Computed values

crystal; space group; functional; result
NaLaZr2O6; I-42m; GGA-PBE; "density 5.298 g/cm³; mean distance to the nearest neighbour 2.195 Å; lattice constant a 5.736 Å; lattice constant c 8.388 Å; mean distance from the Zr site to its 6 nearest neighbours 2.102 Å"
Cd2MoSiO6; Fm-3m; r²SCAN; "density of states within about 0.2 eV of the Fermi level 0.296 states/eV per atom; spin polarisation near the Fermi level 86.25 %; largest spin moment on one atom 0.967 μB"